DFT results

polar orthorhombic Hf0.5Zr0.5O2 (space group 29) with cation-site Al at 6.25% and compensating O vacancies on 1.56% of the O sublattice, (001) film at -2% biaxial strain, one quasi-random Hf15Zr15Al2O63 cell, single domain, axis 1 the long one and 3 along the polarization as counted from fluorite by r2SCAN+rVV10 => electronic (clamped-ion) part of the piezoelectric coefficient e33 0.61 C/m², ion-relaxation contribution to e33 -1.24 C/m², C33 (clamped-ion) 469 GPa
MgF2(110) slab, ligand transfer F* + Hhfac → hfac* + HF, which hands hfac to a top Mg atom (originally bonded to 5 F), 1.58 nm² cell by RPBE//r2SCAN+rVV10 (remark: not checked against measurements) => initial-state adsorption energy E_ads (negative values indicate binding) -0.02 eV, reaction energy ΔE = E(separated products) − E(separated reactants), lowest-energy surface structure found 0.62 eV